First-principles data

## Ba<sub>4</sub>GeP (space group P4/mmm, #123)
r2SCAN meta-GGA results
volume: 40.3 Å³ per atom

## ZrNb<sub>2</sub>WP<sub>4</sub> (zirconium niobium tungsten phosphide) (space group Pmm2, #25), constrained to the TaNb<sub>2</sub>WP<sub>4</sub> lattice
r2SCAN meta-GGA results
mean distance to the nearest neighbour: 2.498 Å
mean distance from the Zr site to its 6 nearest neighbours: 2.578 Å

## Ca<sub>3</sub>Cd<sub>2</sub>Cu<sub>2</sub>As<sub>4</sub> (calcium cadmium copper arsenide) (space group P-3m1, #164)
vdW-DF-cx results
remark: doubtful: it includes the strain energy of another functional's geometry
formation energy: -0.71 eV per atom

## B2 NiMn (space group Pm-3m, #221)
r2SCAN-L results
net magnetic moment: 2.25 μB per atom

## CdSnCl<sub>6</sub> (cadmium tin chloride) (space group R-3, #148)
HSE06 hybrid DFT results
volume: 25.7 Å³ per atom

## Ag<sub>2</sub>CaSiSSe<sub>3</sub> (space group Cm, #8)
r2SCAN meta-GGA results
remark: doubtful
hole mass (harmonic mean over directions): 0.627 m_e

## intermetallic NbCo<sub>4</sub>Al (space group F-43m, #216), +1.5% strain applied along the [001] axis
r2SCAN meta-GGA results
remark: without LO-TO splitting
highest zone-center phonon frequency: 396 cm⁻¹

## In2BiSb (space group P-4m2)
r2SCAN meta-GGA results
volume: 36.9 Å³ per atom

## Sb<sub>3</sub>AlN<sub>3</sub>P (space group P3m1, #156), constrained to the In<sub>3</sub>AlN<sub>3</sub>P lattice
AM05+SOC results
density of states within about 0.2 eV of the Fermi level: 0.347 states/eV per atom

## B<sub>2</sub>AsN (space group P-4m2, #115), at 8 GPa
GFN1-xTB (tight binding) results
remark: without LO-TO splitting
highest zone-center phonon frequency: 882 cm⁻¹

## Ni2Si3 (space group P63/mmc), on the lattice of Pt2Si3
AM05 results
computed band gap: 0.00 eV

## ScZrN2 (space group R-3m)
HSE06 hybrid DFT results
formation energy: -2.00 eV per atom

## BaBi<sub>2</sub>S<sub>4</sub> (barium bismuth sulfide) (space group R-3m, #166)
r2SCAN+rVV10 results
formation energy: -1.01 eV per atom

## HgInGaTe<sub>4</sub> (mercury indium gallium telluride) (space group I-4, #82)
r2SCAN meta-GGA results
elastic Debye temperature: 165.1 K

## InAlO<sub>3</sub> (indium aluminum oxide) (space group P2<sub>1</sub>/m, #11)
r2SCANh results
computed smallest direct gap: 3.993 eV

## intermetallic NbNiSn (space group P6<sub>3</sub>/mmc, #194)
PET-OMat-S (machine-learned potential) results
bulk modulus: 151 GPa